We ran r2SCAN on Li4Be3P3O12Cl sodalite and found that its principal component of the electric field gradient at the lithium site is 0.006 ×10²¹ V/m², its electric field gradient asymmetry η at the lithium nucleus is 0.00, its magnitude of the Li quadrupole coupling constant is 0.0056 MHz, its position of the highest-frequency peak in the lithium NQR spectrum is 0.0028 MHz, its principal component of the electric field gradient at the beryllium site is -0.069 ×10²¹ V/m² and its electric field gradient asymmetry η at the beryllium nucleus is 0.00. We ran r2SCAN on GaPtRuSc in F-43m, No. 216 (remark: metallic, and in good metals electrons carry most of the heat) and found that its ratio of bulk to shear moduli (K/G) is 2.09, its speed of longitudinal sound waves is 5.23 km s⁻¹, its shear sound velocity is 2.82 km s⁻¹, its average sound speed v_avg is 3.15 km s⁻¹, its Debye temperature is 379 K and its minimum lattice contribution to the thermal conductivity is 0.99 W/(m K). We ran r2SCAN on Co2CaSi3 in Cmcm, No. 63 and found that its plasma frequency ωp is 3.26 eV, its r.m.s. Fermi speed is 4.34 ×10⁵ m/s, its product of electrical resistivity ρ and carrier mean free path λ is 20.6 ×10⁻¹⁶ Ω m², its smallest intraband plasma frequency is 3.10 eV, its maximum plasma frequency is 3.47 eV and its ρλ product along the best axis is 18.1 ×10⁻¹⁶ Ω m². We ran HSE06 on Ca3Fe5Sn3O16 in Pm and found that its calculated energy band gap is 0.00 eV. When Ca2CrMoO6 in P21/c is calculated with r2SCAN+U shifted to the HSE06 gap, the refractive index at 589 nm at 41° to the c axis is 2.08, the index of refraction at 589 nm along a principal axis tilted 43° from a is 2.39 and the index of refraction at 42° to the b-axis for a wavelength of 589 nm is 2.67. When AuSb2 in P-3m1, No. 164 is calculated with r2SCAN+rVV10 (remark: metallic, and in good metals electrons carry most of the heat), the ratio of bulk to shear moduli (K/G) is 3.04, the speed of longitudinal sound waves is 3.29 km s⁻¹, the shear sound velocity is 1.57 km s⁻¹, the average sound speed v_avg is 1.77 km s⁻¹, the Debye temperature is 181 K and the minimum lattice contribution to the thermal conductivity is 0.42 W/(m K). When AuSb2 (Pa-3) is measured, the Debye temperature is 152 K (from 197Au recoil-free fraction, Mössbauer recoil-free fraction). When Ti8GeSi7 in P-1 is calculated with r2SCAN, the average Ti Bader charge is 1.26 e, the average Ge Bader charge is -1.29 e and the average Si Bader charge is -1.25 e. We ran r2SCAN+rVV10 shifted to the HSE06 gap on OsPb2F8 in P-1, No. 2 and found that its n(0) is 1.80, its ion-clamped dielectric constant is 3.24, its RI at 589 nm is 1.84, its long-wavelength birefringence is 0.033, its refractive-index anisotropy at 589 nm is 0.041 and its optical absorption edge at 1 μm⁻¹ (direct transitions only) is 2.43 eV.